DFT results

Q: What does r²SCAN+U shifted to the HSE06 gap give for Ba2CrMoO6 [I4/mmm]?
A: The refractive index at long wavelengths is 2.42, the electronic permittivity is 5.87, the refractive index at 589 nm is 2.62, the birefringence at long wavelengths is 0.130, the birefringence at 589 nm is 0.223 and the onset of direct absorption at 1 per μm is 2.85 eV.

Task: estimate the r²SCAN shifted to the HSE06 gap result for Gd3InO6 [Cmc21].
Answer: refractive index at long wavelengths 2.01, electronic permittivity 4.05, refractive index at 589 nm 2.05, birefringence at long wavelengths 0.064, birefringence at 589 nm 0.071 and Abbe number 34

Q: What does r²SCAN+rVV10 shifted to the HSE06 gap give for Tl2PaSb2Se6 [C2/m]?
A: The refractive index at long wavelengths is 3.03, the electronic permittivity is 9.20, the refractive index at 589 nm is 3.38, the birefringence at long wavelengths is 0.216, the birefringence at 589 nm is 0.349 and the onset of direct absorption at 1 per μm is 2.00 eV.

Q: What does r²SCAN+U shifted to the HSE06 gap give for Hg2CrPaO6 [R-3]?
A: The refractive index at long wavelengths is 2.32, the electronic permittivity is 5.37, the refractive index at 589 nm is 2.41, the birefringence at long wavelengths is 0.121, the birefringence at 589 nm is 0.146 and the onset of direct absorption at 1 per μm is 3.12 eV.

Task: estimate the r²SCAN shifted to the HSE06 gap result for InAlIrO6 [P-31c].
Answer: refractive index at long wavelengths 2.72, electronic permittivity 7.38, refractive index at 589 nm 3.88, birefringence at long wavelengths 0.288, birefringence at 589 nm 0.572 and onset of direct absorption at 1 per μm 1.82 eV

Q: What does r²SCAN+U+rVV10 shifted to the HSE06 gap give for KTlCoCl4 [P2_1/m]?
A: The refractive index at long wavelengths is 1.79, the electronic permittivity is 3.22, the refractive index at 589 nm is 1.83, the birefringence at long wavelengths is 0.036, the birefringence at 589 nm is 0.038 and the Abbe number is 30.

Task: estimate the r²SCAN shifted to the HSE06 gap result for CsAu(N3)4 [C2/c].
Answer: refractive index at long wavelengths 2.02, electronic permittivity 4.07, refractive index at 589 nm 2.17, birefringence at long wavelengths 0.755, birefringence at 589 nm 0.960 and onset of direct absorption at 1 per μm 2.82 eV

Q: What does r²SCAN+rVV10 shifted to the HSE06 gap give for Nb3SeBr7 [P3m1]?
A: The refractive index at long wavelengths is 2.66, the electronic permittivity is 7.06, the refractive index at 589 nm is 2.67, the birefringence at long wavelengths is 0.324, the birefringence at 589 nm is 0.616 and the onset of direct absorption at 1 per μm is 1.56 eV.

Q: What does r²SCAN+rVV10 shifted to the HSE06 gap give for LaYO2I2 [P4mm]?
A: The refractive index at long wavelengths is 2.10, the electronic permittivity is 4.42, the refractive index at 589 nm is 2.16, the birefringence at long wavelengths is 0.094, the birefringence at 589 nm is 0.104 and the Abbe number is 27.

Q: What does r²SCAN+rVV10 shifted to the HSE06 gap give for FrAuSiS3 [C2/m]?
A: The refractive index at long wavelengths is 2.13, the electronic permittivity is 4.56, the refractive index at 589 nm is 2.22, the birefringence at long wavelengths is 0.230, the birefringence at 589 nm is 0.265 and the Abbe number is 19.

Task: estimate the r²SCAN shifted to the HSE06 gap result for ZnAlON [Pca21].
Answer: refractive index at long wavelengths 1.99, electronic permittivity 3.96, refractive index at 589 nm 2.07, birefringence at long wavelengths 0.110, birefringence at 589 nm 0.152 and onset of direct absorption at 1 per μm 2.76 eV

Q: What does r²SCAN shifted to the HSE06 gap with spin–orbit coupling give for Sr2Bi4Ti5O18 [P1]?
A: The refractive index at long wavelengths is 2.31, the electronic permittivity is 5.33, the refractive index at 589 nm is 2.39, the birefringence at long wavelengths is 0.053, the birefringence at 589 nm is 0.061 and the Abbe number is 22.

Q: What does r²SCAN+U shifted to the HSE06 gap give for Ti3V5O16 [Cm]?
A: The refractive index at long wavelengths is 2.42, the electronic permittivity is 5.86, the refractive index at 589 nm is 2.67, the birefringence at long wavelengths is 0.121, the birefringence at 589 nm is 0.115 and the onset of direct absorption at 1 per μm is 2.29 eV.

Q: What does r²SCAN+U shifted to the HSE06 gap give for Mn3Nb(PO4)4 [P1]?
A: The refractive index at long wavelengths is 1.88, the electronic permittivity is 3.54, the refractive index at 589 nm is 2.06, the birefringence at long wavelengths is 0.132, the birefringence at 589 nm is 0.305 and the onset of direct absorption at 1 per μm is 1.76 eV.

Q: What does r²SCAN shifted to the HSE06 gap give for K3Hg2Cl2F5 [I4/mmm]?
A: The refractive index at long wavelengths is 1.64, the electronic permittivity is 2.68, the refractive index at 589 nm is 1.67, the birefringence at long wavelengths is 0.075, the birefringence at 589 nm is 0.082 and the Abbe number is 30.

Task: estimate the r²SCAN shifted to the HSE06 gap result for Ba3(BO3)As [P6_3/mmc].
Answer: refractive index at long wavelengths 2.21, electronic permittivity 4.90, refractive index at 589 nm 2.42, birefringence at long wavelengths 0.002, birefringence at 589 nm 0.006 and onset of direct absorption at 1 per μm 2.62 eV

Q: What does r²SCAN+rVV10 shifted to the HSE06 gap give for Na2CeBiSe4 [P2/m]?
A: The refractive index at long wavelengths is 2.46, the electronic permittivity is 6.04, the refractive index at 589 nm is 2.59, the birefringence at long wavelengths is 0.161, the birefringence at 589 nm is 0.201 and the onset of direct absorption at 1 per μm is 2.86 eV.

Q: What does r²SCAN shifted to the HSE06 gap give for RbCrIO6 [C2]?
A: The refractive index at long wavelengths is 1.86, the electronic permittivity is 3.46, the refractive index at 589 nm is 1.92, the birefringence at long wavelengths is 0.187, the birefringence at 589 nm is 0.228 and the Abbe number is 17.

Q: What does r²SCAN+rVV10 shifted to the HSE06 gap give for K3SmHo2Te6 [C2/m]?
A: The refractive index at long wavelengths is 2.50, the electronic permittivity is 6.24, the refractive index at 589 nm is 2.79, the birefringence at long wavelengths is 0.176, the birefringence at 589 nm is 0.316 and the onset of direct absorption at 1 per μm is 2.86 eV.

Q: What does r²SCAN shifted to the HSE06 gap give for BiCuNiS3 [P212121]?
A: The refractive index at long wavelengths is 3.84, the electronic permittivity is 14.8, the refractive index at 589 nm is 4.28, the birefringence at long wavelengths is 0.238, the birefringence at 589 nm is 0.976 and the onset of direct absorption at 1 per μm is 1.47 eV.

Task: estimate the r²SCAN shifted to the HSE06 gap result for K3Li2IO6 [C2/m].
Answer: refractive index at long wavelengths 1.63, electronic permittivity 2.66, refractive index at 589 nm 1.65, birefringence at long wavelengths 0.019, birefringence at 589 nm 0.021 and Abbe number 44

Q: What does r²SCAN shifted to the HSE06 gap give for CaZnZr2N4 [Cmcm]?
A: The refractive index at long wavelengths is 2.78, the electronic permittivity is 7.72, the refractive index at 589 nm is 3.16, the birefringence at long wavelengths is 0.145, the birefringence at 589 nm is 0.428 and the onset of direct absorption at 1 per μm is 1.94 eV.

Q: What does r²SCAN+U+rVV10 shifted to the HSE06 gap give for RbSrVBr6 [P-31c]?
A: The refractive index at long wavelengths is 1.76, the electronic permittivity is 3.08, the refractive index at 589 nm is 1.80, the birefringence at long wavelengths is 0.019, the birefringence at 589 nm is 0.018 and the Abbe number is 18.

Task: estimate the r²SCAN+U shifted to the HSE06 gap result for Sr2MnNbO6 [C2/c].
Answer: refractive index at long wavelengths 2.17, electronic permittivity 4.70, refractive index at 589 nm 2.27, birefringence at long wavelengths 0.046, birefringence at 589 nm 0.077 and onset of direct absorption at 1 per μm 2.85 eV

Task: estimate the r²SCAN+rVV10 shifted to the HSE06 gap result for Rb2BiNpSe4 [P2/m].
Answer: refractive index at long wavelengths 2.51, electronic permittivity 6.29, refractive index at 589 nm 2.74, birefringence at long wavelengths 0.249, birefringence at 589 nm 0.397 and onset of direct absorption at 1 per μm 2.53 eV

Task: estimate the r²SCAN+rVV10 shifted to the HSE06 gap result for CsAgPdCl6 [P312].
Answer: refractive index at long wavelengths 2.02, electronic permittivity 4.07, birefringence at long wavelengths 0.158, birefringence at 589 nm 1.053, onset of direct absorption at 1 per μm 1.79 eV and calculated onset above band gap 0.05 eV

Q: What does r²SCAN+rVV10 shifted to the HSE06 gap give for RbAg2CuSe2 [Pnnm]?
A: The refractive index at long wavelengths is 2.64, the electronic permittivity is 6.95, the refractive index at 589 nm is 3.39, the birefringence at long wavelengths is 0.217, the birefringence at 589 nm is 0.759 and the onset of direct absorption at 1 per μm is 1.98 eV.

Q: What does r²SCAN+U+rVV10 shifted to the HSE06 gap give for K3Fe2Cl9 [P-3m1]?
A: The refractive index at long wavelengths is 1.91, the electronic permittivity is 3.66, the refractive index at 589 nm is 2.03, the birefringence at long wavelengths is 0.016, the birefringence at 589 nm is 0.027 and the Abbe number is 7.9.

Task: estimate the r²SCAN shifted to the HSE06 gap result for CsK3Cd2Pb2 [Pm].
Answer: refractive index at long wavelengths 3.62, electronic permittivity 13.1, refractive index at 589 nm 3.51, birefringence at long wavelengths 0.935, birefringence at 589 nm 1.646 and onset of direct absorption at 1 per μm 0.66 eV

Q: What does r²SCAN+rVV10 shifted to the HSE06 gap give for K3VS4 [Pnma]?
A: The refractive index at long wavelengths is 2.17, the electronic permittivity is 4.71, the refractive index at 589 nm is 2.39, the birefringence at long wavelengths is 0.038, the birefringence at 589 nm is 0.056 and the onset of direct absorption at 1 per μm is 2.79 eV.

Task: estimate the r²SCAN+rVV10 shifted to the HSE06 gap result for tin(II) phosphite (SnHPO3) [Cc].
Answer: refractive index at long wavelengths 1.87, electronic permittivity 3.51, refractive index at 589 nm 1.92, birefringence at long wavelengths 0.050, birefringence at 589 nm 0.062 and Abbe number 25

Q: What does r²SCAN shifted to the HSE06 gap give for Rb4SrF6 [R-3c]?
A: The refractive index at long wavelengths is 1.43, the electronic permittivity is 2.04, the refractive index at 589 nm is 1.44, the birefringence at long wavelengths is 0.005, the birefringence at 589 nm is 0.006 and the Abbe number is 95.